Crystal & Symmetry & System & Functional & Remark & Result \\
\hline
Si-O hydrolysis of Si(OH)$_{3}$-OZr(OH)$_{3}$ (Zr silicate cluster) aided by H$_{3}$PO$_{4}$(aq) & - & 3 further explicit waters, etchant at 1 mol/L, associative path & PBE0-D3(BJ)/SMD//B3LYP-D4 & this method missed its lab check; the change with temperature is unreliable; the metal has fewer neighbors than in many solids, so may react far more easily than its film; the metal may hold too few waters; forms with a further bridge, which can be much lower, were left out & log10 of the Eyring rate per bond in s⁻¹ (80 °C, 1 mol/L of etchant) -0.5; log10 of the Eyring rate per bond in s⁻¹ (160 °C, 1 mol/L of etchant) 1.7 \\
gas-phase dissociative ionization e⁻ + SiMe3(SMe) → SiMe3 + SMe⁺ + 2 e⁻ & - & - & ωB97M-V//ωB97X-D3(BJ) & not checked against measurements & thermochemical threshold energy at 0 K 13.12 eV \\
tetragonal Mo$_{5}$Si$_{3}$ & I4/mcm, tetragonal & antisite disorder, long-range order parameter 0.76, where 1 is ordered and 0 random, atoms at rest, averaged over directions & LDA + Kubo-Greenwood on PBEsol geometries & not checked against measurements; may be somewhat high, as the method gives the perfect crystal a resistivity too & residual resistivity 134 μΩ cm \\
HCl adsorbed on bare Si(111), with adatoms and rest atoms (2×2) & - & coverage 0.65 per nm², intact & r2SCAN+rVV10 & at best metastable, as a reacted form is lower in r2SCAN+rVV10 & deformation energy of the surface 0.03 eV; deformation energy of the adsorbate 0.18 eV; interaction energy of the deformed adsorbate and surface -0.61 eV; nonlocal dispersion term of the adsorption energy -0.09 eV; zero-point energy change on adsorption 0.00 eV; highest harmonic wavenumber of the adsorbate 1518 cm-1 \\